Computed values

## tetragonal ZrO₂, interstitial copper atom (Cuᵢ)
r2SCAN with HSE06 band edges results
remark: further charges may be stable
number of unpaired electrons in the +3 charge state: 0.00
number of unpaired electrons in the +2 charge state: 1
number of unpaired electrons in the +1 charge state: 0.00
number of unpaired electrons in the -1 charge state: 0.00

## ordered Ca₃BiAs₀.₅P₀.₅ (P2₁/c, no. 14), bismuth-on-phosphorus antisite defect (BiP)
r2SCAN+rVV10 with HSE06 band edges results
number of unpaired electrons in the +1 charge state: 1
number of unpaired electrons in the 0 charge state: 0.00

## CsSmC₂O₆ (C2/c, no. 15), chlorine substitutional on oxygen (ClO), frac. coords [0.09, 0.38, 0.1], Wyckoff symbol 8f
r2SCAN with HSE06 band edges results
number of unpaired electrons in the +1 charge state: 0.00
number of unpaired electrons in the 0 charge state: 1
number of unpaired electrons in the -1 charge state: 0.00

## MgBaO₂ (P4/nmm, no. 129), barium monovacancy (VBa)
r2SCAN with HSE06 band edges results
remark: further charges may be stable
number of unpaired electrons in the -1 charge state: 1
number of unpaired electrons in the -2 charge state: 0.00